Computed values

Crystal	Space group	System	Theory	Remark	Result
zb-GaN:Sb with Sb on 8.33% of cation sites	-	stress-free, Ga44Sb4N48 SQS supercell, one configuration	LDA	not checked against measurements	energy relative to the wurtzite phase 13.2 meV per formula unit
W substituting for one Ir atom 4.6 Å beneath the stepped Ir(211) surface	-	-	rev-vdW-DF2	-	h_W above the clean-surface top atomic plane -4.58 Å; off-site relaxation distance of tungsten 0.02 Å; shortest W–Ir distance 2.70 Å; q_Bader(W) 1.18 e; maximal displacement magnitude among host atoms 0.04 Å
monoclinic IGZO	P2/m	substitutional Ir impurity at the Ga site, Ga and Zn ordered in rows, charge +3, spin 1/2, about Cs symmetry, nucleus: In with 6 O at 2.15 to 2.33 Å, 3.73 Å from the atom with the most spin	DD-PBE0 on HSE06 geometries	the isotropic part lacks core polarization	indium-115 isotropic HFC constant -7.80 MHz; anisotropic ¹¹⁵In hyperfine interaction constant b (A∥ = a + 2b) -0.15 MHz
HfO2 in the tetragonal P42/nmc structure with Sc replacing 3.12% of the cations and F replacing 1.56% of the anions	-	stress-free, Hf31ScO63F SQS supercell, one configuration	r2SCAN+rVV10	-	mean qB(Sc) 2.14 e; mean qB(Hf) 2.74 e; mean qB(O) -1.37 e; mean qB(F) -0.82 e
fluorinated monoclinic HfO2(-111) surface at a F coverage of 18.3 nm⁻²	-	ligand transfer F* + AlCl(CH3)2 → CH3* + AlFCl(CH3), which hands CH3 to a top Hf atom (originally bonded to 5 F and 3 O; already with 1 CH3 in place of as many F), 1.31 nm² supercell	HSE06-D3(BJ)//r2SCAN+rVV10	not checked against measurements; a surface atom is also pulled from its site; the starting surface has a lower form; the surface is metastable, as it has a lower form	reaction energy from the separated reactants to the adsorbed products, before desorption -1.32 eV
cubic carbon	Fd-3m	W on a lattice site, net charge +1, 1 unpaired e⁻, 1E20 defects/cc, temperature 300 K, relaxation-time approx., free-carrier scattering omitted	r2SCAN + T-matrix and Boltzmann transport	this method missed its lab check on dopants that give free carriers; leaves out scattering by the defect's spin or reorientation; rough, as its electronic state depends on the k-points; the force constants are rough	frequency below which phonons contribute 50% of κL 14 THz; phonon mean free path Λ corresponding to a normalized cumulative thermal conductivity of 50% 78 nm
NiAl	Pm-3m	free-standing 0.4 nm thick (110) film, 2 atomic layers, 300 K, current along [001]	PBEsol on rescaled r2SCAN geometries	not checked against measurements	ballistic-limit G/W (chemical potential shift Δμ = -0.2 eV) 7.27 G₀/nm; ballistic-limit G/W (chemical potential shift Δμ = -0.1 eV) 7.93 G₀/nm; ballistic-limit G/W (chemical potential shift Δμ = +0.1 eV) 6.41 G₀/nm; ballistic-limit G/W (chemical potential shift Δμ = +0.2 eV) 6.18 G₀/nm
Cu monomer on a pseudomorphic Ni monolayer supported on Cu(111)	-	-	GGA-PBEsol	the same calculation in r2SCAN+rVV10 missed its lab check on metal adatoms; the added element's arrangement is assumed	ΔE_ads from the free atom (negative = exothermic) -3.402 eV
amorphous Ta2O5 with 4.7 OH per nm²	-	reaction O-H* + MoOF4 → O-MoF4(OH)*, 1.27 nm² cell	ωB97M-V//r2SCAN+rVV10	r2SCAN+rVV10 missed its lab check on barriers; a lower path may exist; a proton moves first, over the path's highest saddle; includes a surface proton's move; one patch of a glass that a learned potential made; other bonds change too; the slab has a lower form	activation barrier from the adsorbed state 0.66 eV
dissociation of gaseous Re(OH)2⁻ into Re(OH)⁻ and OH	-	-	ωB97M-V//ωB97X-D3(BJ)	not checked against measurements; includes a large, rough spin-orbit shift	0 K dissociation energy 4.74 eV
Ruddlesden-Popper Sr3Ti2O7 with 2 Hf for Ti in 2 formula units	-	lowest arrangement found, stress-free, space group Cc, the ideal Ruddlesden-Popper cell's axes a ≤ b	PBEsol on r2SCAN+rVV10 geometries	this method missed its lab check	a-axis high-frequency permittivity ε∞ 4.77; ion-clamped dielectric constant along b 4.77; optical permittivity ε∞ along c 4.72
hexagonal Mg3Ir	P63/mmc	structure optimized with r2SCAN	HSE06 + Boltzmann transport with a constant mean free path	not checked against measurements	Δρ⊥/ρ0 (orbital, averaged over three axes, Bλ = 100 T·nm) 1.2 %; Δρ⊥/ρ0 (orbital, averaged over three axes, Bλ = 1000 T·nm) 30 %; longitudinal orbital magnetoresistance Δρ/ρ at Bℓ = 100 T nm, averaged over three axes 0.71 %; longitudinal orbital magnetoresistance Δρ/ρ at Bℓ = 1000 T nm, averaged over three axes 14 %
Ni5Al3	Cmmm	0.2 at.% excess Al, with the a axis shorter than b	PBEsol + dilute-defect thermodynamics	the same calculation in r2SCAN missed its lab check on diffusion in compounds; a lower path may exist	Q_eff for c-axis diffusion via divacancies at 300 °C, E_f + Em 3.77 eV; effective activation energy of Al interstitial diffusion along the c axis at 300 °C (formation + migration) 5.19 eV
magnesium-doped tetragonal Hf0.5Zr0.5O2 (space group P42/nmc) with Mg on 3.12% of its cation sites and compensating vacancies on 1.56% of its O sites	-	Zr16Hf15MgO63 SQS supercell, one configuration, matched to the polar phase's (001) plane at -2% biaxial strain, own lowest-energy orientation	LDA	not checked against measurements	mean high-frequency relative permittivity 5.34
the aqueous cleavage of the Si-N bond of Si(NH2)2F-NHSiH3 (a cluster model of silicon nitride) by H2PO4⁻	-	3 further explicit waters, etchant at 1 mol/L, associative path	ωB97M-V/SMD//B3LYP-D4	this method missed its lab check; no saddle was found, so a constrained structure stands in for it	electronic energy of the third transition state (Si–N bond breaking) with respect to the separated reactants -37.7 kJ mol⁻¹
hydroxylated m-ZrO2(-111) surface (4.5 bridging OH/nm²)	-	reaction O-H* + Hf(OtBu)4 → O-Hf(OtBu)3* + tBuOH (Hf(OtBu)4 = tetrakis(tert-butoxo)hafnium), surface cell area 1.33 nm²	HSE06-D3(BJ)//r2SCAN+rVV10	not checked against measurements	ΔEr for forming the adsorbed products from the non-interacting reactants -2.38 eV; reaction energy from the separated reactants to the separated products -1.86 eV; energy of the separated products relative to the separated reactants, with surface annealing -2.10 eV; E_des of the gaseous product 0.52 eV
the reaction CH4* → CH3* + H* on Ni-terminated δ-Ni2Si(100) (axes b < a < c)	-	-	rev-vdW-DF2	-	dTS(C-H), breaking bond 1.71 Å; abs(ν_imag) at the TS, rigid slab 832 cm-1; Q_ads^TS (Bader, net) -0.16 e; zero-point energy correction to the forward activation energy -0.13 eV
GeSi3	P-4m2	Pd on Si's site, an ordered alloy, on the 1c site with 4 Si neighbours at a mean 2.36 Å	HSE	this method missed its lab check on levels	ZPL for capture of a valence-band hole (initial charge state -1) 0.66 eV; reorganisation energy λ for hole capture by a centre of charge -1 0.13 eV; average phonon energy for hole capture in charge state -1 31 meV; Huang–Rhys factor (lower bound) for hole capture in the -1 charge state 4.3; classical activation energy for non-radiative capture of a hole by the defect with charge -1 0.52 eV; photoluminescence peak energy for radiative recombination of a valence-band hole with the defect in charge state -1 0.53 eV
the gas-phase dissociative electron attachment e⁻ + Si(O)HMe → SiHMe⁻ + O	-	-	PBE0-D3(BJ)//ωB97X-D3(BJ)	not checked against measurements	thermodynamic threshold (T = 0 K) 5.51 eV
H at an interstitial site in amorphous In-Ga-Zn oxide (In:Ga:Zn = 3:1:1 at. ratio)	-	-1 charge state, H–In bond lengths 1.91 Å and 1.92 Å, shortest H···O distance 2.32 Å	r²SCAN	a learned potential made the glass; this method's wavenumbers just missed their lab check	maximum harmonic vibrational wavenumber of H 1270 cm-1; net Bader charge of H -0.42 e
the reaction CoCp(CO)* → Co(CO)* + (Cp)* on Al/Co-terminated CoAl(110)	-	-	harmonic transition-state theory on optB88-vdW//rev-vdW-DF2	the same calculation in rev-vdW-DF2 missed its lab check on barriers; DFT didn't follow the whole path	log10 k_fwd (s⁻¹) at 200 °C -0.2; log10 k_fwd (s⁻¹) at 300 °C 2.2; log10 k_fwd (s⁻¹) at 400 °C 3.8; log10 of the reverse reaction rate per site in s⁻¹ at unit coverages and 300 °C 9.7
Ta(NMe2)5 adsorbed on Mo(110), with half a layer of O in threefold hollows (2×1)	-	coverage 0.89 per nm², reacted: split into TaC8H24N4 (on Mo and O) and C2H6N (on Mo), 1 Ta-N bond opened	rev-vdW-DF2	not checked against measurements; other products may be lower	reaction energy for chemisorption from the gas, with reaction at the surface (negative = exothermic) -1.86 eV
Si(OEt)4 adsorbed on Ru(0001), with a full layer of H in fcc hollows	-	adsorbed as the whole molecule, 0.99 per square nanometre	r2SCAN+rVV10	-	total Bader charge summed over the adsorbate atoms, net of nuclear charge -0.04 e; work function change upon adsorption -0.84 eV
reaction WOCl4(g) + 5 SiH4(g) → WSi2(s) + 2 SiCl2(g) + SiO(g) + 10 H2(g)	-	-	rev-vdW-DF2	this method missed its lab check, putting depositions too far uphill	electronic energy of reaction 0.89 eV; ΔG at 200 °C with each gas at 1 bar -3.51 eV; ΔG at 300 °C with each gas at 1 bar -4.34 eV; ΔG at 400 °C with each gas at 1 bar -5.19 eV
rutile TiO2 with 1 Al for Ti and 1 F for O in 8 formula units	-	lowest arrangement found, stress-free, space group Cm, the ideal rutile cell's axes a ≤ b	GGA-PBEsol	not checked against measurements; the cell is polar, so this may be a frozen ferroelectric's response; undoped rutile TiO2 comes out much too soft; includes local shifts around the defects	P_ion (formal charges) 10.3 μC/cm2
cubic yttrium(III) oxide	-	substitutional Ca impurity at the Y site, site 8a, first coordination shell 6 × O, average site–O distance 2.28 Å	HSE	a lower state may be missing; a charge may not be stable; the carriers may be the host's own; the host's gap may be too narrow; not checked against measurements	charge-state transition level (+/0) referenced to the VBM 0.53 eV; charge-state transition level (+/0) under the CBM 5.12 eV
amorphous In-Ga-Zn oxide (In:Ga:Zn = 3:1:2)	-	O atom (bonded to 3 In and 1 Zn; 2.76 Å from the defect) at an O vacancy holding one H (charge +1; as H on metal; the missing O was bonded to 3 In and 1 Zn; nearest metals Zn at 1.8 Å, In at 2.1 Å, In at 2.5 Å, In at 2.6 Å and Zn at 3.6 Å)	r²SCAN	such values missed their lab check; a learned potential made the glass; the sign means little, as η is near 1	electric quadrupole coupling constant C_Q of the O-17 nucleus -1.80 MHz; EFG asymmetry parameter η 0.91
clean (100)-oriented TiC surface	-	reaction MoO2Cl2 → MoO2Cl* + Cl*, lateral cell area 1.21 nm², under 10 Pa of gas	transition-state theory on rev-vdW-DF2//r2SCAN+rVV10	this method missed its lab check on sticking probabilities; the product can fall back, so it assumes a further step that takes 1 s; the saddle may be that of another motion	log₁₀ of the net reaction rate per surface site (s⁻¹) at 150 °C, side reactions ignored -9.8; log₁₀ of the net reaction rate per surface site (s⁻¹) at 250 °C, side reactions ignored -7.6; log₁₀ of the net reaction rate per surface site (s⁻¹) at 350 °C, side reactions ignored -6.2; log₁₀ of the net reaction rate per surface site (s⁻¹) at 450 °C, side reactions ignored -5.1
gas-phase reaction HfCpCl3 + cyclo[CH2SiH2CH2SiH2] → Hf(CH2SiH2CH2SiH2Cl)CpCl2	-	second reactant: a molecular model of a carbosilane ring of two Si; surface modeled: a low-k organosilicate	PW6B95-D3(BJ)//ωB97X-D3(BJ)	not checked against measurements	ΔH_rxn at 298 K -8.5 kJ mol⁻¹
GaEt3 adsorbed on bare α-Al2O3(0001)	-	coverage 0.73 per nm², reacted: split into GaC4H10 (on Al and O) and C2H5 (on Al), 1 Ga-C bond opened	RPBE-D3//r2SCAN+rVV10	not checked against measurements; other products may be lower	reaction energy for chemisorption from the gas, with reaction at the surface (negative = exothermic) -2.35 eV
amorphous indium zinc oxide with an atomic In:Zn ratio of 1:3	-	O atom (bonded to 1 In and 3 Zn; to 1 In and 4 Zn without the defect; 3.22 Å from the defect) at an O vacancy (charge +2; the missing O was bonded to 2 In and 2 Zn; nearest metals In at 1.6 Å, Zn at 2.8 Å, In at 2.8 Å, Zn at 3.2 Å and Zn at 3.2 Å)	r²SCAN	such values missed their lab check; a learned potential made the glass; includes a lasting rearrangement of the glass	electric quadrupole coupling constant C_Q of the O-17 nucleus -2.20 MHz; EFG asymmetry parameter η 0.42
dissociative ionization of gaseous GaF(OH)2 by electron impact to give GaF(OH) + OH⁺ + 2 e⁻	-	-	CCSD(T)//ωB97X-D3(BJ)	not checked against measurements	thermodynamic threshold (T = 0 K) 17.33 eV